With AM05, we obtain for Cd5Hg3SSeTe6 (space group P1) (remark: doubtful: it includes the strain energy of another functional's geometry) an energy of mixing from Cd8SSeTe6 and Hg8SSeTe6 in the Pmm2 structure of -0.777 meV/atom.